According to r2SCAN+rVV10, AgRb₂SbCl₆ in P2₁/c has an average QTAIM atomic volume of Rb of 28.5 Å^3, an average QTAIM atomic volume of Ag of 18.6 Å^3, an average QTAIM atomic volume of Sb of 18.4 Å^3 and an average QTAIM atomic volume of Cl of 32.0 Å^3. At the r²SCAN level, GaZr₂C in R3m shows an average QTAIM atomic volume of Zr of 14.4 Å^3, an average QTAIM atomic volume of Ga of 25.1 Å^3 and an average QTAIM atomic volume of C of 14.4 Å^3. According to r²SCAN, Cu₄Pt₃Pd₂ in C2/m has an average QTAIM atomic volume of Pd of 14.7 Å^3, an average QTAIM atomic volume of Pt of 17.0 Å^3 and an average QTAIM atomic volume of Cu of 10.6 Å^3. According to r²SCAN, Ca2IrPd3Ga4 in P-4m2 has an average QTAIM atomic volume of Ca of 13.8 Å^3, an average QTAIM atomic volume of Ir of 24.2 Å^3, an average QTAIM atomic volume of Pd of 23.1 Å^3 and an average QTAIM atomic volume of Ga of 16.1 Å^3. At the r2SCAN+rVV10 level, SnU₃Rb₃Se₈ in R3̄m shows an average QTAIM atomic volume of Rb of 29.5 Å^3, an average QTAIM atomic volume of U of 21.7 Å^3, an average QTAIM atomic volume of Sn of 24.0 Å^3 and an average QTAIM atomic volume of Se of 38.2 Å^3. According to r²SCAN, NiAsTe in Pmn2₁ has an average QTAIM atomic volume of As of 20.5 Å^3, an average QTAIM atomic volume of Ni of 12.4 Å^3 and an average QTAIM atomic volume of Te of 25.4 Å^3. At the r²SCAN level, Rh₇Y₃Ge₄ in C2/m shows an average QTAIM atomic volume of Y of 14.1 Å^3, an average QTAIM atomic volume of Rh of 18.7 Å^3 and an average QTAIM atomic volume of Ge of 15.5 Å^3. According to r²SCAN, La2IrPd3In2 in P3m1 has an average QTAIM atomic volume of La of 21.7 Å^3, an average QTAIM atomic volume of Ir of 25.1 Å^3, an average QTAIM atomic volume of Pd of 21.9 Å^3 and an average QTAIM atomic volume of In of 20.6 Å^3.